Calculated properties

MgCoNi2C (P4/mmm) by DFT (PBEsol) → ΔE_f -0.16 eV atom⁻¹
copper zinc aluminum sulfide CuZn2AlS4 (No. 121) by r2SCAN+D3(BJ) → ΔE_f -1.03 eV atom⁻¹
intermetallic LaPd4Zn (No. 216) by r2SCAN+D3(BJ) → ΔE_f -0.61 eV atom⁻¹
lithium calcium phosphide LiCaP (No. 189) by PET-MAD-S 1.6+D3(BJ) (machine-learned potential) → ΔE_f -1.23 eV atom⁻¹
2H-copper(I) gallium oxide by hybrid DFT (HSE06) (remark: doubtful: it includes the strain energy of another functional's geometry) → ΔE_f -1.43 eV atom⁻¹
intermetallic In4LaY (No. 216) by WC → ΔE_f -0.46 eV atom⁻¹
V4Mo2N3 (C2) by DFT (PBEsol) → ΔE_f -0.88 eV atom⁻¹
intermetallic SrCu4In (No. 216) by DFT (PBEsol) → ΔE_f -0.08 eV atom⁻¹
hafnium(IV) selenide (No. 14) by DFT-LDA → ΔE_f -1.24 eV atom⁻¹
IrRuSi2 (Pmn21) by hybrid DFT (HSE06) (remark: doubtful: it includes the strain energy of another functional's geometry) → ΔE_f -0.85 eV atom⁻¹
In3Al2P3Sb2 (No. 160) by DFT (r2SCAN) → ΔE_f -0.32 eV atom⁻¹
Ca2Mg2SiGe5 (No. 6) by DFT (r2SCAN) → ΔE_f -0.24 eV atom⁻¹
intermetallic Co3Ag2Al (No. 12) by BEEF-vdW → ΔE_f 0.18 eV atom⁻¹
lanthanum yttrium aluminum nitride LaY2AlN (No. 123) by PET-OMAD-S (machine-learned potential) → ΔE_f -0.85 eV atom⁻¹
calcium yttrium copper sulfide CaYCuS3 (No. 12) by r2SCAN+D3(BJ)-ATM → ΔE_f -1.92 eV atom⁻¹
calcium palladium telluride CaPdTe (No. 216) by RPA@r2SCAN → ΔE_f -1.16 eV atom⁻¹